Computed values

gray selenium | MS2 | theoretical bandgap energy: 1.21 eV; vs lab value: band gap = 1.74 eV (hexagonal, 300 K)
Co$_{4}$Zr$_{3}$Ge$_{2}$Si$_{2}$ [Immm, No. 71] | DFT-PBEsol | Debye temperature Θ$_{D}$ from the average sound velocity: 514.3 K
MgTi2O4 [Fd-3m], +2.4% uniaxial strain along [111] | GFN1-xTB (tight binding) | volume per atom: 9.3 Å³/atom
Nb2Pt3 [I4/mmm] | DFT-PBEsol | formation energy from the elements: -0.64 eV/atom
Mn$_{2}$SnPb$_{3}$ intermetallic [Fmm2, No. 42] | v2-sregTM | near-Fermi-level density of states (DOS, window half-width ≈ 0.2 eV): 0.714 states/eV per atom | degree of spin polarisation around E$_{F}$: -14.84 % | largest single-site spin moment (m$_{max}$): 3.094 Bohr magnetons
cesium yttrium mercury selenide (CsYHgSe$_{3}$) [Cmcm, No. 63], uniaxial [010] strain of -0.75% | DFT-PBEsol | directionally averaged hole effective mass (harmonic mean): 0.396 m0 | E$_{strained}$ − E$_{unstrained}$: 0.177 meV atom⁻¹ | tension-positive uniaxial stress: -0.216 GPa
FeIrCuZn [F-43m] | PET-OMat-S (machine-learned potential) | formation energy from the elements: -0.03 eV/atom
SnSbSe [Pnna, No. 52], using the SnAsSe cell parameters | rev-vdW-DF2 | theoretical bandgap energy: 0.55 eV
strontium yttrium sulfide (SrY$_{2}$S$_{3}$) [P$\bar{3}$m1, No. 164], ordering with P$\bar{3}$m1 symmetry, 17% of pairs unlike | r2SCAN-L (remark: doubtful: it includes the strain energy of another functional's geometry) | formation energy from the elements: -2.23 eV/atom
Fe2ZrGe2 [I4/mmm] | DFT-PBEsol | degree of spin polarisation around E$_{F}$: -52.46 %
W$_{3}$Pt intermetallic [Pm$\bar{3}$n, No. 223], +1% (001) biaxial strain | EAM (force field) | E$_{strained}$ − E$_{unstrained}$: 5.904 meV atom⁻¹ | average in-plane normal stress (+ tensile, − compressive): 5.653 GPa
FeMnAl$_{2}$ intermetallic [P4/mmm, No. 123] | SevenNet-0 (machine-learned potential) (remark: without LO-TO splitting) | highest-frequency Γ mode without LO–TO splitting: 309 1/cm
magnesium cadmium zinc sulfide (Mg$_{2}$Cd$_{2}$ZnS$_{5}$) [Cm, No. 8] | DFT-HSE06 | theoretical E$_{g}$ (direct): 3.160 eV
BaV5O8 [P4/m], on the lattice of BaNb5O8 | DFT-r2SCAN | theoretical bandgap energy: 0.00 eV
anatase TiO2 [I41/amd], -1.5% uniaxial strain along [100], other dimensions held | DFT-PBEsol (remark: doubtful: two programs disagree under PBEsol) | R at 589 nm: 21.80 % | k at 193 nm: 0.822
Ni$_{5}$AgCu$_{4}$Bi$_{2}$ intermetallic [Cm, No. 8], using the Ni$_{5}$AgCu$_{4}$Sn$_{2}$ cell parameters | DFT-r2SCAN | near-Fermi-level density of states (DOS, window half-width ≈ 0.4 eV): 0.512 states/eV per atom